Calculated properties

When the reaction NiCp(NO)* → Ni(Cp)* + NO* on Al/Ni-terminated NiAl(110) precovered with 12.8 Al per nm² (A = 0.94 nm²) is calculated with optB88-vdW//rev-vdW-DF2 (remark: the same calculation in rev-vdW-DF2 missed its lab check on clean surfaces' barriers; the surface itself rearranges), the activation barrier from the adsorbed reactant is 0.73 eV and the energy of the transition state relative to the gas-phase reactant is -2.84 eV.
We ran r2SCAN on As_In at the In core of the 90° Shockley partial dislocation in cubic indium phosphide (space group F-43m) (Burgers vector 1/6⟨112⟩, line along ⟨110⟩, glide plane (111), core structure: glide set, with the double-period reconstruction, one defect per 16.7 Å of line) and found that its distance from As to its nearest atom (at the core, charge +2) is 2.36 Å, its Löwdin charge of As (at the core, charge +2) is 0.22 e, its distance of its best site from the core's centre (charge +2) is 3.0 Å and its excess Voronoi volume of its best site in the clean core (charge +2) is 8.8 %.
When cubic calcium oxide (space group Fm-3m) (stretched along [110], otherwise unconstrained) is calculated with PBEsol (remark: the same calculation in r2SCAN missed its lab check; in r2SCAN an instability sets in before the peak), the ideal tensile strength (first peak of the true stress) is 24.5 GPa.
When Ag in an interstitial position in alpha-alumina (space group R-3c) (total magnetic moment 0 μB for q = +1 and 1 μB for q = 0) is calculated with HISS (remark: the same atoms are lower as another defect; one charge is never the lowest (negative U); from an extrapolated curve; such values missed their lab check), the relaxation energy (charge 0, from the geometry of charge +1) is 2.13 eV and the Huang Rhys factor (charge 0, from the geometry of charge +1) is 54.
We ran r2SCAN on O migration by the interstitial mechanism in V2AlC (space group P63/mmc) (at the highest saddle for diffusion in three dimensions, O next to 6 V, host C displaced off the lattice sites) and found that its shortest O-V distance is 1.94 Å and its distance of O from the nearest ideal C site (a vacated one) is 0.11 Å.
When Zn2SnO4 (P4122):Ga_Zn 6.25%, 1.5×10²¹ cm⁻³ (charge-neutral periodic doping, site bonded to 6 oxygen atoms, cell fixed to the undoped r2SCAN lattice, dopant site symmetry 2, no spin-orbit interaction) is calculated with r2SCAN (remark: not checked against measurements; another form is close in energy, and other methods may prefer it), the number of free electrons per dopant is 1.
When the reaction Zn-O + NH3 → Zn-NH2 + H-O of one molecule with one Zn-O bond in ZnSnO3 glass (at one representative 2.09 Å Zn–O bond, attacked Zn coordinated by 4 O, leaving O by 2 Sn and 1 Zn at 95° and 140° to that bond) is calculated with PBE0-D3(BJ) on r²SCAN+rVV10 geometries (remark: barely checked against measurements; a learned potential made the glass; other bonds change too; probably about 0.2 eV too low, to judge by coupled cluster on molecules; the search is unsure in glasses with a metal), the transition-state energy (relative to the free gas and the empty glass) is 2.20 eV and the activation barrier (from the molecule's lowest state beside the bond) is 0.82 eV.
When a surface Ge atom (bonded to 3 Si, and to C of the adsorbate; 1.9 Å below the adsorbate-free surface's top heavy atom) beside reacted GaEt3 (split into C4H10ClGa (with Cl from the slab, on Cl) and C2H5 (on Ge)) on Si0.5Ge0.5(100)(2×1) surface with one chlorine atom bonded to each end of every dimer (coverage = 0.82/nm2) is calculated with r²SCAN+rVV10 (remark: one random arrangement of the alloy; other products may be lower), the shortest bond length Ge-Si is 2.41 Å, the longest bond length Ge-Si is 2.46 Å and the bond length Ge-C (to the adsorbate) is 1.98 Å.